Simulation summary

We ran r²SCAN (VASP, on a learned potential's structure, coarse mesh) on Σ9(114) Cu with S_Cu at the tight GB site and found that its segregation energy per defect is -0.0264 eV.
We ran a tunnelling model on HSE06 (VASP, unrelaxed) on the Al-doped a-Ti0.33(Si,Ge)0.67/Si0.5Ge0.5 contact (sample 4, dopant on Ge site 4 in plane 3, next to 1 Ti, 1 Ge and 3 Si) and found that its base-10 logarithm of the contact resistivity in Ω·cm² is -9.17.
We ran PET-MAD (a learned potential) on O hopping along NH(for O)-Si⁴⁺-O in amorphous SiO2, model A (around 116: Si-O-Si 154° and 141°) and found that its reaction energy of the hop is 1.56 eV and its migration energy barrier is 2.83 eV.
When the Σ5(310) grain boundary of W doped interstitially with Cl at site 3 is calculated with PET-MAD (a learned potential), the segregation energy per defect is -3.10 eV, the grain boundary energy per unit area is -0.975 J/m2 and the grain-boundary free volume is 1.43 Å.
We ran r²SCAN (VASP, relaxed, arrangements: 3, test path: True) on the Be hop at the Si(111)-SiO2 interface (model E, across 14, path Si1+ → O → Si2+, Si-O-Si = 130 deg) and found that its formation energy referenced to the atom in crystalline Si is -1.51 eV and its migration energy barrier is 1.13 eV.
We ran PET-MAD (a learned potential) on Ge hopping along Ge(for Si⁰)-C(for Si¹⁺)-NH(for O) at a Si(110)/SiO2 interface, model A (entry 46: Si-Si 2.36 Å, Si-O-Si 146°) at +1.4% strain and found that its reaction energy of the hop is -1.15 eV and its migration energy barrier is 1.02 eV.
When O/Co(0001) at +3% strain is calculated with BEEF-vdW (Quantum ESPRESSO), the energy of adsorption of oxygen at 1/4 ML surface coverage is -2.73 eV, the oxygen adsorption energy for the coverage step from 1/4 to 1/2 ML is -1.96 eV, the E_ads(O) from 1/2 to 1 ML is -1.15 eV and the ΔWF at 1/4 ML coverage is 0.54 eV.
When the In_Si defect at film site 4 of Si/a-Ti0.50Si0.50 interface sample 15 (coordination environment: 6 Ti, 2 Si) is calculated with r²SCAN (VASP, relaxed), the segregation energy E_seg from the bulk is -1.53 eV, the change in n-type Schottky barrier height is -0.163 eV and the dopant-induced volume change ΔV is 5.81 Å³.
We ran r²SCAN (our DFT code, relaxing) on the Ru (31-40) GB with V_Ru (loose site) and found that its segregation energy per defect is -0.748 eV, its grain boundary energy per unit area is 2.76 J/m2, its grain-boundary free volume is 0.596 Å and its RA is 0.8556 fΩ m².
We ran BEEF-vdW (VASP) on O/Ag(111) at -4% strain and found that its energy of adsorption of oxygen at 1/4 ML surface coverage is -0.0474 eV, its oxygen adsorption energy for the coverage step from 1/4 to 1/2 ML is 0.87 eV, its E_ads(O) from 1/2 to 1 ML is 1.72 eV, its ΔWF at 1/4 ML coverage is 1.39 eV and its out-of-plane O vibration frequency at 1/4 monolayer is 383 cm-1.
We ran PET-MAD (a learned potential, unrelaxed) on Sb-doped a-Ti0.50Si0.50/Si contact sample 23 (dopant on Si site 4, layer 2, coordination: 2 Ti + 3 Si) and found that its segregation energy E_seg from the bulk is -1.28 eV.
We ran ωB97M-V (PySCF) on the insertion BCl + F3Si–SiF3 → F3Si–BCl–SiF3 and found that its energy of the insertion transition state relative to the free reactants is 36.19 kJ/mol, its energy of reaction is -232.47 kJ/mol and its singlet–triplet splitting of the attacking species is 253.31 kJ/mol.
When the arsenic diffusion hop along Si³⁺-O-Si³⁺ bridge 14 (∠Si-O-Si = 136°) in model A of the SiO2/Si(111) interface strained by -7.0% is calculated with PET-MAD (a learned potential), the formation energy referenced to the atom in crystalline Si is 4.41 eV and the migration energy barrier is 0.239 eV.
When the As impurity occupying Si site 5 in layer 1 of an amorphous Ti0.50Si0.50 contact to Si (1 Ti and 4 Si neighbors, wide sample 6) is calculated with a tunnelling model on r²SCAN (VASP, relaxed), the base-10 logarithm of the contact resistivity in Ω·cm² is -9.21.
We ran CCSD(T) at the basis limit on the expulsion of CF2 from F2(H3SiO)Si–CF3 and found that its activation energy is 1.298 eV and its net energy change on reaction is 0.442 eV.
When a (11-22) grain boundary in Ru with S substituted at the large-volume site is calculated with r²SCAN (our DFT code, relaxing), the segregation energy per defect is -1.25 eV, the grain-boundary free volume is 0.737 Å and the RA is 0.6643 fΩ m².
When P for Si in plane 5 (site 1, with 1 Ge and 3 Si as neighbours) at a contact of amorphous Ti0.33(Si,Ge)0.67 on Si0.5Ge0.5, sample 4 is calculated with a tunnelling model on HSE06 (our DFT code, unrelaxed), the base-10 logarithm of the contact resistivity in Ω·cm² is -9.53.
When oxygen chemisorbed on a one-atom-thick osmium overlayer on the (111) face of silver at -4.8 percent strain is calculated with BEEF-vdW (Quantum ESPRESSO), the energy of adsorption of oxygen at 1/4 ML surface coverage is -3.46 eV, the oxygen adsorption energy for the coverage step from 1/4 to 1/2 ML is -3.05 eV, the E_ads(O) from 1/2 to 1 ML is -2.01 eV, the ΔWF at 1/4 ML coverage is -0.10 eV and the out-of-plane O vibration frequency at 1/4 monolayer is 359 cm-1.
We ran OrbMol (a learned potential, on PBE0 structures) on the insertion CCl(OH) + H3Ge–PH2 → H3Ge–CCl(OH)–PH2 and found that its binding energy (BE) of the intermediate complex is 27.65 kJ/mol, its energy of the insertion transition state relative to the free reactants is 74.17 kJ/mol and its energy of reaction is -168.47 kJ/mol.
We ran r²SCAN (VASP) on oxygen chemisorbed on a one-atom-thick beryllium overlayer on the (0001) face of cobalt at -4.9 percent strain and found that its energy of adsorption of oxygen at 1/4 ML surface coverage is -4.22 eV, its oxygen adsorption energy for the coverage step from 1/4 to 1/2 ML is -4.56 eV and its E_ads(O) from 1/2 to 1 ML is -3.63 eV.
When the Cu Σ3(112) GB with interstitial C at site 1 is calculated with LDA (Quantum ESPRESSO, on a learned potential's structure, mesh ang: 48), the segregation energy per defect is -0.401 eV and the grain boundary energy per unit area is 0.302 J/m2.
When Ge hopping along C(for Si²⁺)-O-Si²⁺ at a Si(001)/SiO2 interface, model A (across 7: Si-O-Si 138°) at -6.0% strain is calculated with HSE06 (VASP, on relaxed structures, mesh: 4), the formation energy referenced to the atom in crystalline Si is 1.49 eV and the reaction energy of the hop is 1.56 eV.
We ran ωB97M-V (PySCF, def2-TZVPD) on AlCl insertion into H3Ge-Cl and found that its binding energy (BE) of the intermediate complex is 18.03 kJ/mol and its energy of reaction is -164.03 kJ/mol.
We ran PET-MAD (a learned potential) on Pd migration along the Si⁰-Si³⁺-O path at the Si(111)/SiO2 interface in charge state -1 (model A, entry 45, Si-Si bond length 2.36 Å, Si-O-Si bond angle 141°) and found that its reaction energy of the hop is 3.16 eV and its migration energy barrier is 3.22 eV.